Computed values

DFT-r2SCAN gives VNiAs [Pnma] a d_NN(Ni–As) of 2.32 Å and a d_NN(V–As) of 2.54 Å.